DFT results

Within DFT-HSE06, H-decorated O vacancy near the interface of amorphous HfO2 on amorphous InGaZnO4 (d_int = 1.9 Å (in a-HfO2, from interface #1)) (remark: one site in one model; includes a wider rearrangement of the stack; a lower structure may be missing; the passivant doesn't stay bonded at the defect; not checked against measurements) is found to have a binding energy (positive if bound) relative to interstitial H 5.6 Å into the amorphous HfO2 (Fermi level at the VBM of amorphous InGaZnO4) of 0.37 eV and a binding energy (positive if bound) relative to interstitial H 5.6 Å into the amorphous HfO2 (Fermi level at the CBM of amorphous InGaZnO4) of 0.37 eV.